ordered Zr0.5Ti0.5O2(100) [C2/m, No. 12], 15.4 Å thick film | rigid-ion Morse (force field) | surface energy: 1.63 J/m2
LaCu2Ge2 [I4/mmm], (100) surface, 8.4 Å film | GGA-PBEsol | surface energy: 1.49 J/m2
SnPbSeTe [P4/nmm], (100) surface, 8.8 Å film | GGA-PBEsol | surface energy: 0.32 J/m2
NiAg2Cu2Al5(010) [Cm, No. 8], 4.1 Å thick film | GGA-PBEsol | surface energy: 1.36 J/m2
SnPbSi4Ge6(010) [Cm, No. 8], 12.2 Å thick film | GGA-PBEsol | surface energy: 1.07 J/m2
hcp Co(10-10), 10.6 Å thick film | RPBE (remark: doubtful: it includes the strain energy of another functional's geometry) | surface energy: 2.68 J/m2 [experiment: Co (β (HCP), P63/mmc): mean surface energy = 2.1 J/m²]
B2 ScAg(110) [Pm-3m, No. 221], 14.4 Å thick film | GGA-PBE (remark: doubtful: it includes the strain energy of another functional's geometry) | surface energy: 1.12 J/m2
Pt3Au2Cu(100) [C2/m, No. 12], 8.6 Å thick film | EAM (force field) | surface energy: 1.88 J/m2
Nb2Mn(0001) [P-3m1, No. 164], 8.5 Å thick film | GGA-PBE (remark: doubtful) | surface energy: 2.18 J/m2
orthorhombic AgInS2(110), 10.6 Å thick film | MACE-MPA-0 (machine-learned potential) | surface energy: 0.40 J/m2
In3Al2GaN6(010) [Cm, No. 8], 14.9 Å thick film | PBE+D3 (remark: doubtful: it includes the strain energy of another functional's geometry) | surface energy: 1.63 J/m2
YIrCoSi2 [I-4m2], (100) surface, 9.9 Å film | PET-OMat-S (machine-learned potential) | surface energy: 2.00 J/m2
A-type Sc2O3(0001), 5.6 Å thick film | GGA-PBE (remark: doubtful: it includes the strain energy of another functional's geometry) | surface energy: 0.39 J/m2
C40 NbSi2 [P6422], (0001) surface, 4.4 Å film | PET-OMat-S (machine-learned potential) (remark: doubtful) | surface energy: 1.89 J/m2
AlBNP [P3m1], (11-20) surface, 9.5 Å film | PET-OMAD-S (machine-learned potential) | surface energy: 1.44 J/m2
CoNiSi4 [R-3m], (11-20) surface, 5.7 Å film | GGA-PBEsol | surface energy: 1.85 J/m2
InGaO3(0001) [R-3, No. 148], 14.3 Å thick film | PBE+D3(BJ) (remark: doubtful: it includes the strain energy of another functional's geometry) | surface energy: 1.36 J/m2
ordered GaAs0.4Sb0.6(11-20) [R3m, No. 160], 4.2 Å thick film | MACE-MPA-0 (machine-learned potential) | surface energy: 0.39 J/m2
Mg2MnB6(001) [C2/m, No. 12], 12.4 Å thick film | GGA-PBE | surface energy: 1.74 J/m2
WC-type TaC(11-20), 10.7 Å thick film | GGA-PBEsol (remark: doubtful: it includes the strain energy of another functional's geometry) | surface energy: 2.77 J/m2 [experiment: TaC (phase not stated): mean surface energy = 1.29 J/m² (1373 K)]
Ni2CuSn [Ama2], (100) surface, 6.4 Å film | GGA-PBEsol | surface energy: 1.42 J/m2
layered hexagonal AlN(0001) [P6_3/mmc, No. 194], 14.6 Å thick film | LDA (remark: doubtful: it includes the strain energy of another functional's geometry) | surface energy: 1.15 J/m2
Ba2LaNbO6(010) [C2/m, No. 12], 9.2 Å thick film | PET-MAD-S 1.6 (machine-learned potential) | surface energy: 1.25 J/m2
CuPt-ordered InGaAs2 [R3m], (11-20) surface, 8.3 Å film | GGA-PBE (remark: doubtful: it includes the strain energy of another functional's geometry) | surface energy: 0.46 J/m2